Formula  Case  Functional  Remark  Result
non-crystalline InGaZnO4 formed by cooling at 3 kelvin per picosecond  Zn atom (bonded to 5 O; 3.11 Å from the defect) at interstitial H (charge -1; as H on metal; nearest metals In at 1.9 Å, In at 2.0 Å, Ga at 2.7 Å, Ga at 2.8 Å and Zn at 3.0 Å)  DFT-r2SCAN  not checked against measurements; a learned potential made the glass; usually not the lowest form at this charge; without the cell's charged background, about 0.2 eV higher per unit of positive charge; with the core hole its sign may differ  ΔEB(Zn 1s, initial state) with respect to the pristine-film Zn average 0.16 eV; Zn 1s binding energy shift in the initial-state approximation, relative to the same atom without the defect 0.11 eV
a-Al2O3 with a surface OH coverage of 7.2 per nm²  MoO2Cl2 adsorbed on a full inhibitor layer of CF3C2H4SH (bound by CF3C2H4SH + OH* → C3H4SF3* + H2O; 2.7 per nm²), less one molecule per cell,, 1.11 nm² supercell  rev-vdW-DF2//r2SCAN+rVV10  not checked against measurements; one patch of a glass that a learned potential made; the slab has a lower form  molecular E_ads, negative for exothermic adsorption -1.16 eV
the gas-phase dissociation Ti(NMe2)(OH)3⁻ → Ti(OH)3⁻ + NMe2  -  ωB97M-V//ωB97X-D3(BJ)  not checked against measurements  0 K dissociation energy 3.20 eV
HCOO* dissociation to HCO* + O* at the (110) surface of molybdenum  -  r2SCAN+rVV10//rev-vdW-DF2  the same calculation in rev-vdW-DF2 missed its lab check  ETS − EIS, with the adsorbed reactant as initial state 0.26 eV
model SiOCH: methylated a-SiO2, 2.8 Si-CH3 nm⁻², 1.4 OH nm⁻²  isopropoxodimethylaluminium adsorbed, 1.45 nm² supercell  transition-state theory on rev-vdW-DF2//r2SCAN+rVV10  not checked against measurements; one patch of a glass that a learned potential made; the slab may have a lower form  log10 k_des (k_des in s⁻¹) for desorption of the intact molecule at 150 °C 11.6
gaseous CH2F2  name: difluoromethane  ωB97X-D3(BJ)  -  ZPVE 0.898 eV; smallest harmonic wavenumber 530 cm⁻¹; highest harmonic frequency ω_max 3153 cm⁻¹
calcium- and vanadium-codoped wurtzite AlN, with 4.17% and 2.08% of cation sites occupied, respectively  0 GPa, Al45Ca2VN48 quasirandom supercell, single configuration, one polar domain  DFT-HSE06  not checked against measurements  piezoelectric constant e33 1.55 C m⁻²; piezoelectric constant e31 -0.57 C m⁻²; piezoelectric constant e15 -0.31 C m⁻²; e31,f -1.08 C m⁻²
gas-phase dissociative ionization e⁻ + LaMe2 → LaMe⁺ + CH3 + 2 e⁻  -  B2GP-PLYP-D3(BJ)//ωB97X-D3(BJ)  not checked against measurements  minimum energy thermochemically required for the reaction at 0 K 7.95 eV
Ge-I  copper in an interstitial position, 1E20 defects/cc, defect charge +1, free-carrier scattering off  HSE06 (partly with r2SCAN force constants) + T-matrix and Boltzmann transport  the same calculation in r2SCAN missed its lab check on dopants that give free carriers; rough, as an atom is too loosely held to be harmonic; rough, as it relaxed to another structure than r2SCAN's; that move may be an artifact of one k-point  drop in κ_lat at room temperature 43 %; extra thermal resistivity at room temperature 11 m K/kW
c-BN  carbon-vacancy pair (C_N–V_N), charge +2, atom: N with 4 B at 1.47 to 1.64 Å, 2.5 Å from the defect  HSE06 ΔSCF on r2SCAN geometries  such values missed their lab check  N 1s XPS chemical shift relative to the defect-free host 1.71 eV
Ce-substituted ZrO2 with the tetragonal P42/nmc structure and an Ce cation fraction of 37.5%  unstressed, disorder represented by a single Zr20Ce12O64 quasirandom cell  DFT-HSE06  not checked against measurements  calculated Eg (counting any defect levels) 3.93 eV
clean Si(001)-2×1  band of the umbrella of SiH3 bonded to Si (one mode per cell) at the reacting site after the step SiH4(g) → SiH3* + H* (at the two atoms of one dimer (bare Si and bare Si)), 2.4 nm² cell  rev-vdW-DF2  not checked against measurements; the product may have lower forms  absolute IR intensity A per cell (E-field perpendicular to the surface) 120 km/mol
reaction AlH(EtCp)* → Al(EtCp)* + H* on Al/Co-terminated CoAl(110)  -  r2SCAN+rVV10//rev-vdW-DF2  this method puts whole depositions too far uphill; the slab's lower magnetic state isn't used  ΔE of reaction with adsorbates at infinite separation -0.47 eV
rutile-type TiO2 with 1 Pb on the Ti sublattice and 2 F on the O sublattice per 8-formula-unit cell  stress-free orthorhombic cell (Imm2), most stable ordering examined, axes of the rutile prototype with a ≤ b, constant-strain values for one domain at 0 K  r2SCAN+rVV10 with PBEsol's Born charges and ε∞  this method missed its lab check; undoped rutile TiO2 comes out much too soft  orientationally averaged static dielectric constant 34.2; static κ along the a axis 34.4; total (electronic + ionic) dielectric constant along b 34.4; c-axis static κ 33.9
α-In2Se3/α-In2Se3 bilayer (top layer fourfold side up, bottom layer fourfold side down) undergoing interlayer translation from AbBcA BaCcB to AbBcA CbAaC  anion sites in capitals, lowest plane first, at a biaxial strain of +1%  rev-vdW-DF2  not checked against measurements; sensitive to the choice of valence shells  Frenkel-Kontorova shear soliton energy 0.693 eV/nm; Frenkel-Kontorova tensile soliton energy 1.242 eV/nm; tensile domain wall thickness in the FK model 5.55 nm
gas-phase electron-impact dissociative ionization BiF4 + e⁻ → F⁺ + BiF3 + 2e⁻  -  ωB97M-V//ωB97X-D3(BJ)  not checked against measurements  minimum energy thermochemically required for the reaction at 0 K 18.38 eV